one-shot HSE06 on r²SCAN+rVV10 orbitals and geometries gives a free-standing (111) film of 5 cation layers cut from monoclinic (P21/c) HfO2 (with 6 H2O taken up on each face per 49 Å² cell) (remark: not checked against measurements) a relative energy (references: bulk monoclinic P21/c and free H2O, 0 K) of -131.0 meV per cation. r²SCAN+rVV10 gives a substrate-free ZrO2 film 8 cation layers thick, cut parallel to the (112) plane of the tetragonal P42/nmc crystal (Miller indices referred to a 3.6 × 3.6 × 5.2 Å cell, 2 H2O adsorbed per 37 Å² surface cell on each side) (remark: not checked against measurements; it may have no barrier to the lower form; only metastable) a relative energy (references: bulk monoclinic P21/c and free H2O, 0 K) of 126.3 meV per cation and an E_rel with respect to the lowest minimum located for this film of 29 meV per cation. HSE06 on r²SCAN+rVV10 geometries predicts that a freestanding (100)-oriented Hf0.5Zr0.5O2 thin film 6 cation layers thick, cut from the ferroelectric orthorhombic Pca2_1 phase (polar axis along c, alternating Hf and Zr planes, 4 H2O adsorbed per 26 Å² surface cell on each side) (remark: not checked against measurements) has a relative energy (references: bulk monoclinic P21/c and free H2O, 0 K) of -123.0 meV per cation and a ΔE_bulk of the parent phase relative to the m-phase (P21/c) of 66.5 meV per cation.